r2SCAN gives cubic RhPSe (P2₁3) (remark: without LO-TO splitting) a highest Γ-point phonon frequency of 395 cm-1. anisotropic Eliashberg theory in PBEsol predicts that cubic Ca₂TlPb (Fm-3m) has a critical temperature within the anisotropic Migdal–Eliashberg formalism of 0.5 K. r2SCAN gives tetragonal SbOI (P4/nmm) an electron density-of-states effective mass of 0.79 m_e, a smallest principal value of the conduction-band effective mass tensor of 0.20 m_e, an electron effective mass in the heaviest direction of 19.89 m_e, an energy separation to the next conduction band at the CBM of 0.86 eV, a hole density-of-states effective mass of 5.10 m_e and a minimum eigenvalue of the hole effective-mass tensor of 0.56 m_e. DD-r2SCANH with spin-orbit coupling gives monoclinic NbMoO₅(OH) (P2₁) a theoretical band gap of 4.41 eV. isotropic Eliashberg theory in PBEsol predicts that cubic MgZr₂Re (Fm-3m) has an isotropic Eliashberg T_c of 0.1 K. r2SCAN+rVV10 predicts that Ni2TaTe3 (P21/m) has a ΔH_f of -0.27 eV per atom. r2SCAN+rVV10 gives trigonal ScTe₂ (P-3m1) a crystal density of 5.50 g/cm3, a decomposition energy (negative if stable) of 160 meV atom⁻¹, an atomization energy per atom of 4.12 eV per atom and an electronic DOS g(E_F) of 0.60 per eV per atom. As measured, ZrO2 (phase not stated) has a formation enthalpy of -1097 kJ/mol (298 K). r2SCAN+rVV10 gives anatase-type ZrO₂ (I4₁/amd) a ΔH_f of -3.73 eV per atom. Boltzmann transport at a constant relaxation time (r2SCAN's bands fitted to HSE06's, with spin-orbit coupling) gives Ca2AlVO6 (P21/c) (temperature: 600, bands: hse06, doping: 21) a Seebeck coefficient at 600 K and a hole concentration of 10²¹ cm⁻³ in the constant relaxation time approximation of 250 μV K⁻¹, a conductivity mass for p-type doping of 10²¹ cm⁻³ at 600 K of 2.96 m_e, a complexity factor N_v*K* for p-type doping of 10²¹ carriers/cm³ at 600 K of 3.9, a p-type PF_max (600 K, τ = 10 fs) of 59.8 μW/(cm K²), a doping-optimized p-type power factor along the most favorable axis at 600 K for a 10 fs scattering time of 63.8 μW/(cm K²) and a p-type PF_best/PF_worst at 600 K and the optimal doping for the best axis of 1.1. r2SCAN, from the optical spectrum predicts that NbBr2F2 (I4/mmm) has an intraband plasma energy ħω_p of 1.14 eV. r2SCAN predicts that hexagonal Hf₂PTe (P6₃/mmc) has an electrical resistivity of a square nanowire 8 nm wide at 300 K (r2SCAN) of 40.4 μΩ cm. r2SCAN predicts that tetragonal HfCu₂ (I4/mmm) has a crystal density of 11.40 g/cm3, a decomposition energy (negative if stable) of 60 meV atom⁻¹, an atomization energy per atom of 4.84 eV per atom and an electronic DOS g(E_F) of 0.47 per eV per atom.